DFT results

[Stillinger-Weber (force field)] HgZn7S4Se4 [P3m1] (remark: without LO-TO splitting): highest zone-center phonon = 455 cm⁻¹
[r2SCAN] SrMg2Sn2 [#139] (remark: without LO-TO splitting): highest zone-center phonon = 248 cm⁻¹
[PET-OMAD-S (machine-learned potential)] MgZr2In [#225] (remark: without LO-TO splitting): highest zone-center phonon = 256 cm⁻¹
[PBEsol] Zn3In [#139], fixed Pd3In cell (remark: without LO-TO splitting): highest zone-center phonon = 188 cm⁻¹